Simulation summary

The (010) facet of Al6MoTi [C2/m, no. 12] (slab thickness = 5.7 Å) was studied in DFT-PBE, where its surface energy equals 1.83 J/m².